{"formula": "dissociation of adsorbed Al(N(CH3)2)2Cl into adsorbed Al(N(CH3)2)Cl and N(CH3)2 on Al/Co-terminated CoAl(110)", "xc": "harmonic transition-state theory on r2SCAN+rVV10//rev-vdW-DF2", "remark": "the same calculation in rev-vdW-DF2 missed its lab check on barriers; the barrier may be far too high, as the path may not begin at the reactant's lowest pose; the slab's lower magnetic state isn't used", "log10 of the forward rate constant in s⁻¹ (200 °C)": 9.6, "log10 of the forward rate constant in s⁻¹ (300 °C)": 10.1, "log10 of the forward rate constant in s⁻¹ (400 °C)": 10.4, "log10 of the backward rate constant in s⁻¹ (300 °C, per site at unit coverages)": 8.0, "log10 of the reaction probability per collision from the gas (300 °C)": 0.0}
{"formula": "one Ag atom on free-standing monolayer InSe with one Se vacancy in the upper face", "case": "at the transition state for passing through", "xc": "r2SCAN+rVV10", "deformation energy of the sheet [eV]": 1.48}
{"formula": "AlClI2(ads) → AlClI(ads) + I(ads) on Al-terminated θ-phase CuAl2(001)", "xc": "harmonic transition-state theory on r2SCAN+rVV10//rev-vdW-DF2", "remark": "the same calculation in rev-vdW-DF2 missed its lab check on barriers", "log10 of the forward rate constant in s⁻¹ (200 °C)": 10.5, "log10 of the forward rate constant in s⁻¹ (300 °C)": 10.9, "log10 of the forward rate constant in s⁻¹ (400 °C)": 11.2, "log10 of the backward rate constant in s⁻¹ (300 °C, per site at unit coverages)": 9.4, "log10 of the reaction probability per collision from the gas (300 °C)": 0.0}
{"formula": "β-Si3N4(0001) with NH2 and NH coverages of 6.0 and 6.0 nm⁻²", "case": "band of the symmetric C-H stretch of CH3 bonded to N (4 modes per cell) at the reacting site after the step N-H* + Hf(NMe2)4 → N-Hf(NMe2)3* + HNMe2, 1.5 nm² cell", "xc": "GGA-PBEsol", "remark": "such values missed their lab check in r2SCAN+rVV10; the product may have lower forms", "harmonic wavenumber (intensity-weighted mean) [cm-1]": 2836}
{"formula": "a shorted capacitor of polar (Pca21) Hf0.5Zr0.5O2 (001) between Co-ended CoSi2(001) electrodes", "case": "8 cation planes thick, ordered alloy, fluorite-type CoSi2 strained to fit the film, abrupt single-domain model, polarization counted from cubic fluorite, polarized from bottom to top, with one O moved from the film's outermost layer into the electrode at the bottom interface, one per 53 Å², neutral cell", "xc": "PBEsol on r2SCAN+rVV10 geometries", "remark": "not checked against measurements; the electrode is strained by up to 5.1%; an unfinished lab check has two electrodes in the wrong order", "energy to move that O into the electrode [eV]": 2.52}
{"formula": "SiMe3Cl adsorbed on α-cristobalite SiO2(101) with 4.9 Si-CH3 per nm²", "case": "coverage 0.61 per nm², intact", "xc": "r2SCAN+rVV10", "shortest nonbonded distance from adsorbate Cl to surface H [Å]": 2.84}
{"formula": "an adlayer of SiH3 on Si-terminated MnP-type RhSi(011) (axes b < a < c)", "case": "1.58 nm² cell", "xc": "rev-vdW-DF2", "remark": "not checked against measurements", "mean formation energy per adsorbate (2.5 per nm², against SiH4(g) and H2(g)) [eV]": -1.12, "mean formation energy per adsorbate (3.8 per nm², against SiH4(g) and H2(g)) [eV]": -1.03, "mean formation energy per adsorbate (5.1 per nm², against SiH4(g) and H2(g)) [eV]": -0.95, "mean formation energy per adsorbate (6.3 per nm², against SiH4(g) and H2(g)) [eV]": -0.83, "mean formation energy per adsorbate (7.6 per nm², against SiH4(g) and H2(g)) [eV]": -0.71, "mean formation energy per adsorbate (10.1 per nm², against SiH4(g) and H2(g)) [eV]": -0.46}
{"formula": "amorphous In-Ga-O with In:Ga = 1:2", "case": "O atom (bonded to 2 In and 2 Ga at 2.05 to 2.17 Å), defect-free, quenched sample 1", "xc": "r²SCAN", "remark": "such values missed their lab check; a learned potential made the glass", "quadrupole coupling C_Q of ¹⁷O [MHz]": -2.39, "field-gradient asymmetry η": 0.70}